Simulation summary

LiNbO3-type zinc tin trioxide (#161), uniaxially strained by +1.2% along [1-100] | DFT-PBEsol | theoretical energy band gap 1.16 eV [experiment: unstrained ZnSnO3 (R3c): band gap = 3.4 eV]
corundum-type Ta<sub>2</sub>Mg<sub>4</sub>O<sub>9</sub>, biaxially strained by +1.5% in the (0001) plane | DFT (r2SCAN) (remark: doubtful) | hole eff. mass (directional harmonic avg.) 2.797 m₀